compound	symmetry	case	method	result	lab value
HfCuKS₃	No. 63	-	r2SCAN	energy of formation -1.48 eV/atom	-
(010)-oriented NbTe₅ surface	No. 63	-	the study of adsorption in HSE06+D4 (starting from r2SCAN's structures)	adsorption energy of H by HSE06+D4 0.69 eV	-
chalcopyrite-type ZnGeP₂	-	-	r2SCAN+rVV10	energy of formation -0.28 eV/atom	formation enthalpy -96.7 kJ/mol
(110)-oriented In₃AgSb₂Te₂ surface	No. 35	-	r2SCAN+rVV10	surface energy 0.53 J/m2	-
La5PTe4	I4/mmm	-	r2SCAN+rVV10	shear modulus 30 GPa; Young's modulus 78 GPa	-
MoZr₂N₂	No. 129	-	r2SCAN	shear modulus 154 GPa; Young's modulus 387 GPa	-
L12 Pt₃Zr	No. 221	-	r2SCAN	energy of formation -1.11 eV/atom	Pt3Zr (P63/mmc): formation enthalpy -552 kJ/mol (298 K)
Ta5Ga2Sn	Fmmm	(011) surface	RPBE	adsorption energy of CO by RPBE -2.29 eV	-